DFT results

tetragonal Ag₂BeSnS₄ in I4̄2m by r2SCAN -> static dielectric constant 9
tetragonal Cu₂MgSnTe₄ in I4̄2m, holes by HSE06 + spin-orbit coupling -> Seebeck coefficient at 600 K (doping 1e+18 per cm³) 543 μV/K, Seebeck coefficient at 600 K (doping 1e+19 per cm³) 348 μV/K, Seebeck coefficient at 600 K (doping 1e+20 per cm³) 168 μV/K, Seebeck coefficient at 600 K (doping 1e+21 per cm³) 58 μV/K
Ca3Al2Ge2 in Immm, holes by r2SCAN + spin-orbit coupling (remark: The undoped crystal's own electrons and holes change the coefficient by 10 μV/K or more up to 10²¹ per cm³ at 300 K, up to 10²¹ at 600 K and up to 10²¹ at 900 K, and the second set's often at heavier doping and lower temperature too. Those values, of which some even have their sign reversed, hang on the overlap, and on giving electrons and holes the same relaxation time. r2SCAN can close a real gap. HSE06 gives these bands no gap) -> Seebeck coefficient at 900 K (doping 1e+18 per cm³) -4 μV/K, Seebeck coefficient at 900 K (doping 1e+19 per cm³) -4 μV/K, Seebeck coefficient at 900 K (doping 1e+20 per cm³) -4 μV/K, Seebeck coefficient at 900 K (doping 1e+21 per cm³) -8 μV/K
Ag6TeO6 in R-3 by r2SCAN + spin-orbit coupling (remark: The undoped crystal's own electrons and holes change the coefficient by 10 μV/K or more up to 10¹⁹ per cm³ at 600 K and up to 10²⁰ at 900 K, and the second set's often at heavier doping and lower temperature too. Those values, of which some even have their sign reversed, hang on the gap, and on giving electrons and holes the same relaxation time. r2SCAN usually makes a gap too narrow. HSE06 gives these bands a gap of 1.20 eV) -> undoped carriers of each sign (300 K) 2.3e+16 per cm³, undoped carriers of each sign (600 K) 3.5e+18 per cm³, undoped carriers of each sign (900 K) 2.3e+19 per cm³
LaCuO3 in Ama2 by r2SCAN -> static dielectric constant 14
cubic ordered Cd₀.₂₅Zn₀.₇₅Se in P4̄3m, Zn 2p core level, reference: zinc, in space group 194 by r2SCAN -> binding energy from the valence band top 1021.17 eV, binding energy shift -0.63 eV, initial state part of the shift -1.77 eV, screening part of the shift 1.14 eV
tetragonal ScTe₄ in P4/mcc by r2SCAN -> superconducting gap 0.31 meV, gap spread 23 %, London penetration depth 84 nm, coherence length 220 nm, Sommerfeld coefficient with phonon enhancement 7.8 mJ/(K² mol of formula units), states of both spins at Fermi level 0.40 per eV per atom
gahnite (zinc aluminate) by r2SCAN -> Frohlich binding (hole) 327 meV, Frohlich binding (electron) 135 meV
rhombohedral silver aluminum oxide (AgAlO₂) in R3m by r2SCAN -> largest electrons' part of the Pockels coefficient 3.56 pm/V
triclinic BaLaMnNbO₆ in P1, at 300 K by r2SCAN+U -> frequency below which heat is carried in 100 nm grains (50%) 59 cm-1, frequency below which heat is carried in 100 nm grains (90%) 217 cm-1
monoclinic AgBi₂S₃Cl in P2₁/m by r2SCAN + spin-orbit coupling (remark: The undoped crystal's own electrons and holes change the coefficient by 10 μV/K or more up to 10¹⁸ per cm³ at 600 K and up to 10¹⁹ at 900 K, and the second set's often at heavier doping and lower temperature too. Those values hang on the gap, and on giving electrons and holes the same relaxation time. r2SCAN usually makes a gap too narrow. HSE06 gives these bands a gap of 1.16 eV) -> undoped Seebeck coefficient with scattering by density of states (600 K) -550 μV/K, undoped Seebeck coefficient with scattering by density of states (900 K) -323 μV/K
monoclinic FeP₃O₁₁ in C2/c, at 600 K by r2SCAN+U -> lattice thermal conductivity within one 100 nm grain (a) 1.8 W/(m K), lattice thermal conductivity within one 100 nm grain (b) 0.83 W/(m K), lattice thermal conductivity within one 100 nm grain (c) 1.4 W/(m K)